DFT-LDA gives a freestanding sheet of In6TeSe2S3 [Cm] (2 layers) (remark: doubtful: it includes the strain energy of another functional's geometry) an energy of cleavage of 0.3 J/m².
vdW-DF-cx predicts that the (11-20) silver chromium disulfide surface [R3m] (6.9 Å film) has an EA of 4.8 eV.